Calculated properties

Calculations on a pair of neutral Ni and Hg atoms in vacuum (energies in the center-of-mass system, collision at zero impact parameter, lowest state found) with scalar-relativistic PBE0 (remark: not checked against measurements) yield a distance of closest approach at 1000 eV of 0.661 Å and a distance of closest approach at 3000 eV of 0.4856 Å.
With scalar-relativistic CCSD(T), we obtain for a pair of neutral Ge and Br atoms in vacuum (energies in the center-of-mass system, collision at zero impact parameter, lowest state found) (remark: not checked against measurements) a distance of closest approach at 1 eV of 1.761 Å, a distance of closest approach at 3 eV of 1.690 Å, a distance of closest approach at 10 eV of 1.537 Å, a distance of closest approach at 30 eV of 1.326 Å, a distance of closest approach at 100 eV of 1.051 Å and a distance of closest approach at 300 eV of 0.816 Å.
Calculations on an isolated pair of neutral Co and Sn atoms (lowest electronic state found, head-on collision, by centre-of-mass energy) with scalar-relativistic LDA (remark: not checked against measurements) yield a distance of closest approach at 1 eV of 1.747 Å, a distance of closest approach at 3 eV of 1.682 Å, a distance of closest approach at 10 eV of 1.536 Å, a distance of closest approach at 30 eV of 1.338 Å, a distance of closest approach at 100 eV of 1.090 Å and a distance of closest approach at 300 eV of 0.850 Å.
With scalar-relativistic MP2, we obtain for a pair of neutral B and Al atoms in vacuum (energies in the center-of-mass system, collision at zero impact parameter, lowest state found) (remark: not checked against measurements) a distance of closest approach at 1 eV of 1.542 Å, a distance of closest approach at 3 eV of 1.439 Å, a distance of closest approach at 10 eV of 1.231 Å, a distance of closest approach at 30 eV of 0.939 Å, a distance of closest approach at 100 eV of 0.640 Å and a distance of closest approach at 300 eV of 0.4398 Å.